Q: What does DFT (PBEsol) give for the (110) surface of Ti2CO [I41/amd] (4.5 Å film)?
A: The surface energy is 3.0 J/m².

Q: What does r2SCAN meta-GGA give for the (110) surface of VRu2Ga [Fm-3m] (4.2 Å film)?
A: The surface energy is 2.4 J/m².

Task: estimate the MACE-MPA-0 (machine-learned potential) result for a (100)-oriented orthorhombic La2SnSe5 surface [Pbam] (4.0 Å thick).
Answer: surface energy 0.4 J/m²

Task: estimate the HSE06 hybrid DFT result for the (100) surface of Li2O [P42/mnm] (10.7 Å film).
Answer: surface energy 0.9 J/m²

Task: estimate the r2SCAN+SOC result for a (001)-oriented orthorhombic Ti3Rh surface [Cmcm] (4.4 Å thick) (remark: doubtful: it includes the strain energy of another functional's geometry).
Answer: surface energy 2.1 J/m²

Q: What does optB86b-vdW give for the (100) surface of CaTi2WO8 [C2/m] (7.0 Å film) (remark: doubtful: it includes the strain energy of another functional's geometry)?
A: The surface energy is 0.6 J/m².

Task: estimate the r2SCAN meta-GGA result for a (010)-oriented orthorhombic Mg2HgS3 surface [Fdd2] (18.2 Å thick).
Answer: surface energy 0.5 J/m²

Task: estimate the r2SCAN meta-GGA result for the (001) surface of Pt7Ag4 [C2/m] (6.7 Å film).
Answer: surface energy 1.6 J/m²

Q: What does DFT (PBEsol) give for a (100)-oriented orthorhombic TaNi5 surface [Cmmm] (3.6 Å thick)?
A: The surface energy is 2.7 J/m².

Task: estimate the DFT (PBEsol) result for a (11-20)-oriented hexagonal KAuCl2 surface [P63/mmc] (9.9 Å thick).
Answer: surface energy 0.1 J/m²

Task: estimate the HSE06 hybrid DFT result for a (110)-oriented tetragonal VPd2Au2 surface [I4/mmm] (3.9 Å thick) (remark: doubtful: it includes the strain energy of another functional's geometry).
Answer: surface energy 1.5 J/m²

Q: What does SevenNet-l3i5 (machine-learned potential) give for the (001) surface of InSeO3F [P-1] (13.1 Å film)?
A: The surface energy is 0.2 J/m².

Task: estimate the MEAM (force field) result for a (0001)-oriented hexagonal Co surface [P6/mmm] (6.4 Å thick).
Answer: surface energy 2.1 J/m²
Measurements on Co (Fm-3m) find a mean surface energy of 2.282 J/m² (high temperature, near melting point).

Task: estimate the MACE-MPA-0 (machine-learned potential) result for a (101)-oriented tetragonal Nb4Ir5Zn surface [P4/mmm] (8.5 Å thick).
Answer: surface energy 2.5 J/m²

Q: What does MS-PBEl give for a (110)-oriented tetragonal Mn2Au3Al surface [P4mm] (9.5 Å thick) (remark: doubtful: it includes the strain energy of another functional's geometry)?
A: The surface energy is 0.9 J/m².

Q: What does rMS-RPBEl give for a (10-10)-oriented hexagonal La6AlSb2 surface [P-62m] (7.3 Å thick) (remark: doubtful: it includes the strain energy of another functional's geometry)?
A: The surface energy is 0.8 J/m².

Q: What does DFT (PBEsol) give for the (11-20) surface of FrKCl2 [R-3m] (7.0 Å film)?
A: The surface energy is 0.2 J/m².

Q: What does r2SCAN meta-GGA give for a (110)-oriented monoclinic Ti3Te4 surface [C2/m] (3.6 Å thick)?
A: The surface energy is 0.6 J/m².

Task: estimate the HSE06 hybrid DFT result for a (11-20)-oriented layered hexagonal MgMoN2 surface (5.8 Å thick) (remark: doubtful: it includes the strain energy of another functional's geometry).
Answer: surface energy 3.4 J/m²

Task: estimate the HSE06 hybrid DFT result for a (001)-oriented tetragonal HoAu2 surface [I4/mmm] (9.0 Å thick) (remark: doubtful: it includes the strain energy of another functional's geometry).
Answer: surface energy 1.3 J/m²

Task: estimate the DFT (PBEsol) result for a (10-10)-oriented rhombohedral Sc4PdNi2Zn surface [R-3m] (5.2 Å thick).
Answer: surface energy 1.5 J/m²

Task: estimate the SevenNet-0 (machine-learned potential) result for the (11-20) surface of Zn3Al [R-3m] (5.6 Å film).
Answer: surface energy 0.8 J/m²

Q: What does DFT (PBEsol) give for the (0001) surface of VAu3 [P63/mmc] (9.2 Å film) (remark: not the ground state)?
A: The surface energy is 1.3 J/m².

Q: What does r2SCAN+rVV10 give for a (100)-oriented orthorhombic Cd3Zn2Se2Te3 surface [Imm2] (4.3 Å thick)?
A: The surface energy is 0.3 J/m².